[r²SCAN] Cr4NiKS8(2 0 -1) slab (space group C2/m): adsorption energy of the undissociated H2O molecule with the r²SCAN meta-GGA = -0.83 eV